Simulation summary

1. AgAuGa2Se4 (silver gold gallium selenide) (space group I-4), Cd_Ag center, site fraction 1/5: DFT (PBEsol) ΔE_sub 0.02 eV
2. CdHg2S2Se (space group C2), Cl substituting for Se, 1 in 4: HSE06+D3(BJ) (remark: doubtful: it includes the strain energy of another functional's geometry) ΔE_sub 0.49 eV
3. intermetallic TiAg2 (space group P6/mmm), In_Ag center, site fraction 1/18: vdW-DF2 (remark: doubtful: it includes the strain energy of another functional's geometry) ΔE_sub -0.22 eV
4. La2RuNi3Si4 (lanthanum ruthenium nickel silicide) (space group P-4m2), Pd_Ru center, site fraction 1/4: r2SCAN meta-GGA ΔE_sub 0.09 eV